Computed values

r2SCAN, from the optical spectrum run on Ca3Cu2O4Br2 [I4/mmm] finished: intraband plasma frequency = 3.01 eV
r2SCAN+rVV10, from the optical spectrum run on NaHgSn [P63/mmc] finished: intraband plasma frequency = 5.64 eV